Simulation summary

Calculations on SrV4O9 (strontium vanadium oxide) [P4/n, no. 85] with Boltzmann equation in r2SCAN+U yield a relative contribution of phonon coherences to the lattice thermal conductivity at 600 K (BTE, r2SCAN+U) of 16.87 % and a mean fractional linewidth ⟨Γ/ω⟩ at T = 600 K from the r2SCAN+U phonon Boltzmann equation of 2.90 %.
With Boltzmann equation in r2SCAN+U, we obtain for CrTi2O5 (chromium titanium oxide) [P-1, no. 2] a relative contribution of phonon coherences to the lattice thermal conductivity at 600 K (BTE, r2SCAN+U) of 12.66 % and a mean fractional linewidth ⟨Γ/ω⟩ at T = 600 K from the r2SCAN+U phonon Boltzmann equation of 2.60 %.